RPA@r2SCAN run on Mg₂Sc₂N₂SO (space group I4/mmm) (remark: doubtful: the cell and its end members may not have kept one structure) finished: formation energy referenced to the P4/mmm phases of MgScNO and MgScNS = 51.78 meV atom⁻¹